r2SCAN run on Re₂C [P6₃/mmc] finished: mean Bader charge (Re) = 0.59 e, mean Bader charge (C) = -1.17 e
r2SCAN run on ordered Sr₀.₅Ca₀.₅Pt₂ [F-43m] finished: mean Bader charge (Sr) = 1.37 e, mean Bader charge (Ca) = 1.43 e, mean Bader charge (Pt) = -0.70 e
r²SCAN+rVV10 run on CH4N2S [Pmc21] finished: mean Bader charge (C) = 0.99 e, mean Bader charge (H) = 0.47 e, mean Bader charge (N) = -1.31 e, mean Bader charge (S) = -0.23 e
r²SCAN+rVV10 run on ReRbCl₆ [R-3] finished: mean Bader charge (Rb) = 0.89 e, mean Bader charge (Re) = 1.99 e, mean Bader charge (Cl) = -0.48 e
r²SCAN+rVV10 run on PbRb₄Br₆ [R-3c] finished: mean Bader charge (Rb) = 0.85 e, mean Bader charge (Pb) = 1.14 e, mean Bader charge (Br) = -0.76 e
r²SCAN+rVV10 run on tellurite (tellurium(IV) oxide) finished: mean Bader charge (Te) = 2.46 e, mean Bader charge (O) = -1.23 e
r²SCAN+rVV10 run on BaSrNiGe [R3m] finished: mean Bader charge (Ba) = 0.90 e, mean Bader charge (Sr) = 0.89 e, mean Bader charge (Ni) = -0.66 e, mean Bader charge (Ge) = -1.13 e
r2SCAN run on Rh₁₄Sr₅B₁₀ [Fmmm] finished: mean Bader charge (Sr) = 1.35 e, mean Bader charge (Rh) = -0.41 e, mean Bader charge (B) = -0.10 e
r²SCAN+rVV10 run on BiTeSe₄ [P2/m] finished: mean Bader charge (Bi) = 1.09 e, mean Bader charge (Te) = 0.87 e, mean Bader charge (Se) = -0.49 e
r2SCAN run on Rh₂MgAs [P4/mmm] finished: mean Bader charge (Mg) = 1.63 e, mean Bader charge (Rh) = -0.68 e, mean Bader charge (As) = -0.26 e
r2SCAN run on Ti3Cu2Ga4 [C2/m] finished: mean Bader charge (Ti) = 1.21 e, mean Bader charge (Cu) = -0.67 e, mean Bader charge (Ga) = -0.57 e
r²SCAN+rVV10 run on Cs2LiSbCl6 [Fm-3m] finished: mean Bader charge (Cs) = 0.88 e, mean Bader charge (Li) = 0.92 e, mean Bader charge (Sb) = 1.71 e, mean Bader charge (Cl) = -0.73 e
r2SCAN run on ScMnSe₃ [R-3] finished: mean Bader charge (Mn) = 1.21 e, mean Bader charge (Sc) = 1.78 e, mean Bader charge (Se) = -1.00 e
r²SCAN+rVV10 run on C₁₀H₆CuN₄O₄ [P2₁/c] finished: mean Bader charge (Cu) = 1.19 e, mean Bader charge (C) = 0.80 e, mean Bader charge (O) = -1.23 e, mean Bader charge (N) = -1.30 e, mean Bader charge (H) = 0.15 e
r2SCAN run on IrRhSc₂ [P4/mmm] finished: mean Bader charge (Sc) = 1.61 e, mean Bader charge (Rh) = -1.39 e, mean Bader charge (Ir) = -1.83 e
r²SCAN+U run on Cu₂Tl₂KF₇ [I4/mmm] finished: mean Bader charge (K) = 0.90 e, mean Bader charge (Tl) = 0.87 e, mean Bader charge (Cu) = 1.44 e, mean Bader charge (F) = -0.79 e
r2SCAN run on CdLaCsO₃ [P2₁/m] finished: mean Bader charge (Cs) = 0.82 e, mean Bader charge (La) = 2.08 e, mean Bader charge (Cd) = 1.10 e, mean Bader charge (O) = -1.33 e
r²SCAN+rVV10 run on Cs2Tl12O7 [P-3] finished: mean Bader charge (Cs) = 0.77 e, mean Bader charge (Tl) = 0.57 e, mean Bader charge (O) = -1.20 e
r²SCAN+rVV10 run on Sr2GaAlSe5 [Cmc21] finished: mean Bader charge (Sr) = 1.51 e, mean Bader charge (Ga) = 1.07 e, mean Bader charge (Al) = 2.17 e, mean Bader charge (Se) = -1.25 e
r2SCAN run on Co₃La₂Si₅ [Ibam] finished: mean Bader charge (La) = 1.46 e, mean Bader charge (Co) = -0.60 e, mean Bader charge (Si) = -0.23 e
r2SCAN run on AlIn₂PdRh₂Zr₃ [Amm2] finished: mean Bader charge (Zr) = 1.58 e, mean Bader charge (Rh) = -1.96 e, mean Bader charge (Pd) = -1.79 e, mean Bader charge (In) = -0.17 e, mean Bader charge (Al) = 1.33 e
r²SCAN+rVV10 run on C₁₀H₁₆N₄O₅ [C2/c] finished: mean Bader charge (C) = 0.73 e, mean Bader charge (H) = 0.28 e, mean Bader charge (O) = -1.27 e, mean Bader charge (N) = -1.37 e
r2SCAN run on Mg₆ScY₂ [P6/mmm] finished: mean Bader charge (Y) = 0.72 e, mean Bader charge (Sc) = 0.46 e
r²SCAN+rVV10 run on C16H14AuI3N2S4 [P21/m] finished: mean Bader charge (N) = -1.31 e, mean Bader charge (H) = 0.08 e, mean Bader charge (Au) = 0.16 e, mean Bader charge (C) = 0.06 e, mean Bader charge (S) = 0.27 e, mean Bader charge (I) = -0.23 e